1. intermetallic Ag4Zn2Ga5 (C2/m), (100)-oriented surface, 9.5 Å thin film: DFT-r2SCAN density of states within about 0.2 eV of the Fermi level 0.279 states/eV per atom